{"compound": "NbN", "space_group": "P-6m2, #187", "system": "Pd impurity, Δμi ≤ 0 and vacancy E_f ≥ 0 as the only bounds on the rich limits, no limits from other compounds", "method": "optB86b-vdW on r2SCAN geometries", "remark": "the same calculation in r2SCAN missed its lab check", "equilibrium activation energy Q for diffusion via Nb vacancies in the Nb-rich limit, measured from its lowest-energy site [eV]": 5.81, "equilibrium activation energy for diffusion by the Nb vacancy mechanism, relative to its most stable site (N-rich limit) [eV]": 3.14}